| Compound | Space group | Case | Functional | Remark | Result |
|---|---|---|---|---|---|
| Ir₃Rh | #139 | - | r²SCAN | - | DOS within ~0.2 eV of E_F 0.973 states/eV per atom |
| Nb₃CrAl₂C₂ | #156 | Al_Nb⁰ (site 3 of 3), supercell of 32 atoms | PBEsol+DMFT | - | maximum PM-phase persistent d-shell moment 0.378 μB; max. d-shell μ_inst 2.000 μB |
| Hf₃Si₂ | #127 | Nb_Si, 1 in every 12 substituted | HSE12s | - | DOS within ~0.4 eV of E_F 0.494 states/eV per atom |
| HfTi2N3 | P-1 | neutral N vacancy (site 2 of 4), 24-atom cell | r²SCAN | - | DOS within ~0.4 eV of E_F 0.393 states/eV per atom |
| Cs₃MgH₅ | #140 | - | HSE | - | theoretical largest energy gap near the Fermi level 3.417 eV; theoretical energy of the lowest unoccupied state relative to the highest occupied state 3.417 eV |
| Y₂Cu₂Ga(100) slab | #15 | 9.1 Å thick layer | optPBE-vdW | - | DOS within ~0.2 eV of E_F 0.921 states/eV per atom |
| Nb₃Au₂ | #139 | - | DFT-LDA | - | DOS within ~0.4 eV of E_F 0.658 states/eV per atom |
| WNi₂Si₃ | #26 | - | r²SCAN | - | average volume per atom 12.8 A^3/atom |
| Ti4C3Bi | R-3m | - | r2SCAN+SOC | - | DOS within ~0.2 eV of E_F 0.674 states/eV per atom |
| Ti₁₀Ga₃As₃ | #189 | - | HSE | - | DOS within ~0.4 eV of E_F 0.439 states/eV per atom |
| Ba₃ZrCr₂O₉ | #164 | - | r²SCAN | - | DOS within ~0.4 eV of E_F 0.355 states/eV per atom; DOS spin polarization near E_F 99.96 %; maximum site-projected spin moment 1.891 μB |
| MgPbSnSe₃ | #156 | Ga_Sn, 1 in every 4 substituted | r²SCAN | - | lattice parameter a 4.120 Å; cell parameter along the c axis 10.34 Å; average bond length at the dopant site (6 nearest neighbors) 2.933 Å; lattice volume change on a per-atom basis -2.086 % |
| ordered In₀.₂₅Al₀.₇₅As₀.₇₅Sb₀.₂₅(11-20) slab | #156 | 8.3 Å thick layer | HSE | - | specific surface energy 0.54 J m⁻² |
| Sr₂CN₂ClBr | #8 | - | HSE | - | theoretical largest energy gap near the Fermi level 5.332 eV; theoretical energy of the lowest unoccupied state relative to the highest occupied state 5.332 eV |
| NiAg2Al4 | I4mm | neutral Al vacancy (next to 4 Ni), 35-atom cell, from the pure elements | DFT-LDA | doubtful: it includes the strain energy of another functional's geometry | E_form 1.60 eV |
| BaPtAl₂(11-20) slab | #160 | 6.5 Å thick layer | HSE | - | work function Φ 3.02 eV |